r2SCAN+rVV10 predicts that Te(10-10) on top of Cs2PbCl6(100) has a work per unit area to separate the interface into two free surfaces of 0.13 J/m2, a shortest interatomic distance across the interface of 3.40 Å and an interface dipole potential step ΔV of 0.17 eV.

r²SCAN predicts that a crystalline VWN2/HfO2 stack, with 2 interfacial O atoms per nm² (remark: a learned potential made the glass) has a Φm,vac (separated metal slab) of 4.893 eV and an ideal work of separation with unrelaxed surfaces of 3.112 J/m2.